First-principles data

Q: What does GGA-PBEsol give for HgSSeZn (space group R3m) (-3.6% uniaxial strain along [0001])?
A: The calculated band gap is 0.00 eV.